Computed values

At the r2SCAN+rVV10 level, Sb2AsS2 in C2/m shows a mass density of 5.17 g/cc, an energy relative to competing phases of -9 meV per atom and a cohesion energy of 3.17 eV atom⁻¹. When it is measured, the density is 5.21 g/cm³ (pääkkönenite, X-ray density).

At the r2SCAN meta-GGA level, tetragonal Mn2Co5SiB2 in P4/mbm shows a mass density of 7.66 g/cc, an energy relative to competing phases of 14 meV per atom, a cohesion energy of 5.07 eV atom⁻¹ and a total DOS at the Fermi energy of 0.41 per eV per atom.

At the r2SCAN meta-GGA level, cubic V4SiSe4S4 in F-43m shows a mass density of 4.39 g/cc, an energy relative to competing phases of 25 meV per atom and a cohesion energy of 4.48 eV atom⁻¹.

According to r2SCAN+U, monoclinic Sr2CoGe2O7 in C2/c has a mass density of 4.65 g/cc and an energy relative to competing phases of 38 meV per atom.

At the r2SCAN meta-GGA level, Dy7AlS5 in C2/m shows a mass density of 7.35 g/cc, an energy relative to competing phases of 66 meV per atom and a total DOS at the Fermi energy of 0.40 per eV per atom.

According to r2SCAN meta-GGA, orthorhombic BaSr2MgO4 in Cmmm has a mass density of 5.18 g/cc, an energy relative to competing phases of 208 meV per atom and a cohesion energy of 5.05 eV atom⁻¹.

According to r2SCAN meta-GGA, orthorhombic Ba2GaGe in Amm2 has a mass density of 4.99 g/cc, an energy relative to competing phases of 39 meV per atom and a total DOS at the Fermi energy of 0.78 per eV per atom.

According to r2SCAN+rVV10, trigonal SnBi4Po7 in P-3m1 has a mass density of 9.22 g/cc, an energy relative to competing phases of 4 meV per atom and a cohesion energy of 2.72 eV atom⁻¹.

At the r2SCAN+rVV10 level, orthorhombic La3Ni4As4 in Immm shows a mass density of 7.66 g/cc, an energy relative to competing phases of 37 meV per atom, a cohesion energy of 5.11 eV atom⁻¹ and a total DOS at the Fermi energy of 0.44 per eV per atom.

According to r2SCAN meta-GGA, orthorhombic NaInSn2 in P212121 has a mass density of 5.20 g/cc, an energy relative to competing phases of 3 meV per atom and a cohesion energy of 2.69 eV atom⁻¹.

At the r2SCAN+rVV10 level, tetragonal LiBeAs in P4/nmm shows a mass density of 3.52 g/cc, an energy relative to competing phases of -113 meV per atom and a cohesion energy of 3.43 eV atom⁻¹. When it is measured, the density is 3.41 g/cm³ (ZrSiS type, single crystal).

According to r2SCAN meta-GGA, B2 FeCo in Pm-3m has a mass density of 8.34 g/cc, an energy relative to competing phases of -21 meV per atom, a cohesion energy of 4.91 eV atom⁻¹ and a total DOS at the Fermi energy of 0.32 per eV per atom. When FeCo (Pm-3m) is measured, the density is 8.23 g/cm³ (wairauite, calculated from X-ray cell).